Computed values

Task: estimate the r²SCAN+D3(BJ) result for C₉H₁₁ClN₂O (P1̄) (at 0.5 GPa) (remark: doubtful).
Answer: harmonic mean of the directional hole effective masses 1.738 m₀